First-principles data

Q: What does r²SCAN+rVV10 give for the reaction SiH3(NiPr2) → SiH2(NiPr2)* + H* (SiH3(NiPr2) = (diisopropylamino)silane) at a full inhibitor layer of aniline (bound by aniline → C6H6N* + ½ H2; 2.7 per nm²) on clean (110) facet of W (1.48 nm² cell) (remark: an unconfirmed saddle)?
A: The reacting Si-H distance at the transition state is 1.74 Å, the reacting Si-W distance at the transition state is 2.53 Å and the reacting H-W distance at the transition state is 2.37 Å.

Q: What does optB88-vdW//r²SCAN+rVV10 give for the reaction O-H* + Hf(OiPr)4 → O-Hf(OiPr)3* + iPrOH (Hf(OiPr)4 = tetraisopropoxohafnium) on a-HfO2 slab with 6.7 surface OH per nm² (2.39 nm² cell) (remark: not checked against measurements; one patch of a glass that a learned potential made)?
A: The reaction energy (from the separated reactants to the adsorbed products) is -2.73 eV, the reaction energy (from the separated reactants to the separated products) is -1.84 eV, the reaction energy (from the separated reactants to the separated products, with the surface annealed) is -1.95 eV and the desorption energy of the gaseous product is 0.89 eV.

Task: estimate the optB88-vdW//r²SCAN+rVV10 result for (ethylcyclopentadienyl)(pyrrolyl)ruthenium adsorbed on bare (100) face of TiN (1.16 nm² cell) (remark: not checked against measurements; a lower, reacted state exists).
Answer: molecular adsorption energy (negative if bound) -1.66 eV

Q: What does transition-state theory on r²SCAN+rVV10 give for the reaction O-[C3H9Si]* + Cu(hfac)2 → O-Cu(hfac)* + [C3H9Si]hfac (Cu(hfac)2 = bis(hexafluoroacetylacetonato)copper) at a full inhibitor layer of (dimethylamino)trimethylsilane (bound by SiMe3(NMe2) + H* → SiC3H9* + C2H7N; 2.8 per nm²) on a-SiO2 slab with 4.1 surface OH per nm² (1.45 nm² cell, gas at 10 Pa) (remark: not checked against measurements; crowded by its periodic images; one patch of a glass that a learned potential made; the slab has a lower form; with estimated vibrations)?
A: The log10 of the net rate per site in s⁻¹, ignoring competing reactions (150 °C) is -23.5, the log10 of the net rate per site in s⁻¹, ignoring competing reactions (250 °C) is -19.6 and the log10 of the net rate per site in s⁻¹, ignoring competing reactions (350 °C) is -16.9.

Task: estimate the RPBE//r²SCAN+rVV10 result for the reaction C6H5S* + H2O → PhSH + OH* at a full inhibitor layer of benzenethiol (bound by PhSH → C6H5S* + ½ H2; 1.9 per nm²) on clean (0001) facet of Ru (1.57 nm² cell) (remark: r2SCAN+rVV10 missed its lab check on layers' densities and losses).
Answer: activation barrier (from the adsorbed state) 1.34 eV, transition-state energy (relative to the separated reactants) 1.31 eV, reaction energy (from the separated reactants to the adsorbed products) 1.32 eV, reaction energy (from the separated reactants to the separated products) 1.79 eV, reaction energy (from the separated reactants to the separated products, with the surface annealed) 1.62 eV and desorption energy of the gaseous product 0.47 eV

Task: estimate the r²SCAN+rVV10 result for a full inhibitor layer of diethyl disulfide (bound by Et2S2 → 2 C2H5S*) on clean (111) facet of Cu (1.48 nm² cell, 2.7 molecules per nm²).
Answer: mean length of the S-Cu bonds to the surface 2.31 Å, mean Bader charge of a molecule's largest adsorbed fragment -0.40 e and change in the cell's dipole moment from the uninhibited surface (positive if its positive end points outward) 1.32 e Å